Simulation summary

Within HSE06, the O(1s) photoemission peak of barium yttrium oxide in Pnma, #62 is found to have a binding energy with respect to the top of the valence band of 525.91 eV.

The Ba(3d5/2) photoemission peak of Ba2Sn3O8 in C2/m, #12 was studied in HSE06, where its binding energy with respect to the top of the valence band equals 772.90 eV.

The Si(2p) photoemission peak of hafnon (hafnium(IV) silicate) (reference: silicon, in space group 227) was studied in r2SCAN, where its binding energy with respect to the top of the valence band equals 99.19 eV, its chemical shift of the core level equals 0.40 eV, its initial-state component of the XPS chemical shift equals -1.63 eV and its core-hole screening contribution to the binding energy shift equals 2.04 eV.

The O(1s) photoemission peak of iron(II) diphosphate in P-1, #2 (reference: IrO2, in space group 136) was studied in r2SCAN, where its binding energy with respect to the top of the valence band equals 532.47 eV, its chemical shift of the core level equals 2.47 eV, its initial-state component of the XPS chemical shift equals -0.10 eV and its core-hole screening contribution to the binding energy shift equals 2.57 eV.